Calculations on In8TeSeS6 (#8) with RPBE+D3 (remark: doubtful: it includes the strain energy of another functional's geometry) yield a mixing energy relative to In4SeS3 and In4TeS3 in the Pm structure of 3.337 meV per atom.